At the PBEsol level, intermetallic Au₂InSn₇ (space group P1) (remark: doubtful) shows an energy of mixing from AuSn4 and AuIn4 in the Ccce structure of -4.809 meV/atom.